r2SCAN+U run on Co2ZrGe4O12 (P4/nbm) finished: nearest neighbours (Ge–O) = 1.74 Å, nearest neighbours (Co–O) = 2.06 Å, nearest neighbours (Zr–O) = 2.20 Å
r²SCAN run on Au4Ag2La (I4/mmm) finished: nearest neighbours (Ag–Ag) = 2.70 Å, nearest neighbours (Au–Au) = 2.83 Å, nearest neighbours (La–Au) = 3.11 Å
r2SCAN+rVV10 run on PdSeS (P212121) finished: nearest neighbours (Se–S) = 2.25 Å, nearest neighbours (Pd–S) = 2.34 Å
r²SCAN run on CuCoLa2Ge4 (Amm2) finished: nearest neighbours (Co–Ge) = 2.34 Å, nearest neighbours (Cu–Ge) = 2.37 Å, nearest neighbours (La–Ge) = 3.20 Å
r²SCAN run on TiPtCuGa (F-43m) finished: nearest neighbours (Cu–Ga) = 2.65 Å, nearest neighbours (Ti–Pt) = 2.65 Å
r2SCAN+U run on FeAsO4 (I-4) finished: nearest neighbours (As–O) = 1.68 Å, nearest neighbours (Fe–O) = 1.87 Å
r²SCAN run on Pt5Pd5Ba2 (Pmmm) finished: nearest neighbours (Pd–Pt) = 2.70 Å, nearest neighbours (Pd–Pd) = 2.72 Å, nearest neighbours (Ba–Pd) = 3.17 Å
r²SCAN run on PtCuSbO6 (P-31c) finished: nearest neighbours (Pt–O) = 1.99 Å, nearest neighbours (Sb–O) = 1.99 Å, nearest neighbours (Cu–O) = 2.08 Å
r²SCAN run on Pt2Ru3 (C2/m) finished: nearest neighbours (Ru–Ru) = 2.63 Å, nearest neighbours (Ru–Pt) = 2.67 Å
r²SCAN run on Zr3GeP (Cmcm) finished: nearest neighbours (Zr–P) = 2.48 Å, nearest neighbours (Zr–Ge) = 2.74 Å
r2SCAN+rVV10 run on Ca2SrRb3Cl9 (P-3m1) finished: nearest neighbours (Ca–Cl) = 2.66 Å, nearest neighbours (Sr–Cl) = 2.80 Å, nearest neighbours (Rb–Cl) = 3.71 Å
r2SCAN+rVV10 run on CuRe2O8·4H2O (P-1) finished: nearest neighbours (O–H) = 0.98 Å, nearest neighbours (Re–O) = 1.72 Å, nearest neighbours (Cu–O) = 1.95 Å
r²SCAN run on RuPdO4 (Cmmm) finished: nearest neighbours (Ru–O) = 1.94 Å, nearest neighbours (Pd–O) = 2.00 Å
r2SCAN+rVV10 run on RhF4 (Cmmm) finished: nearest neighbours (Rh–F) = 1.86 Å
r2SCAN+rVV10 run on SmPr2Cs3Se6 (C2/m) finished: nearest neighbours (Sm–Se) = 2.95 Å, nearest neighbours (Pr–Se) = 3.00 Å, nearest neighbours (Cs–Se) = 3.58 Å
r²SCAN run on Hf5Bi (Cmmm) finished: nearest neighbours (Hf–Bi) = 3.08 Å, nearest neighbours (Hf–Hf) = 3.08 Å
r2SCAN+rVV10 run on C7H6AgI2NS (P21/c) finished: nearest neighbours (N–H) = 1.03 Å, nearest neighbours (C–H) = 1.08 Å, nearest neighbours (C–N) = 1.31 Å, nearest neighbours (C–C) = 1.38 Å, nearest neighbours (C–S) = 1.69 Å, nearest neighbours (H–I) = 2.57 Å
r²SCAN run on B1 AmN finished: nearest neighbours (Am–N) = 2.50 Å
r2SCAN+rVV10 run on La6CBi3 (P21/c) finished: nearest neighbours (La–C) = 2.62 Å, nearest neighbours (La–Bi) = 3.20 Å
r2SCAN+rVV10 run on Cu3Y7Te12 (P1) finished: nearest neighbours (Cu–Te) = 2.56 Å, nearest neighbours (Y–Te) = 3.02 Å
r2SCAN+rVV10 run on Cs6OBr4 (R-3c) finished: nearest neighbours (Cs–O) = 2.86 Å, nearest neighbours (Cs–Br) = 3.55 Å
r2SCAN+rVV10 run on HfBaSe3 (C2/c) finished: nearest neighbours (Hf–Se) = 2.66 Å, nearest neighbours (Ba–Se) = 3.29 Å
r2SCAN+rVV10 run on MgKAsSe3 (P21/m) finished: nearest neighbours (As–Se) = 2.40 Å, nearest neighbours (Mg–Se) = 2.54 Å, nearest neighbours (K–Se) = 3.31 Å
r²SCAN run on CrZn4Se5 (Cm) finished: nearest neighbours (Zn–Se) = 2.44 Å, nearest neighbours (Cr–Se) = 2.49 Å